monoclinic AlNbO4 (C2/m) / DFT-PBEsol / enthalpy of formation: -2.95 eV atom⁻¹
Zr₂MoN₃ (C2/m, monoclinic) / MACE-MPA-0 (machine-learned potential) / enthalpy of formation: -1.19 eV atom⁻¹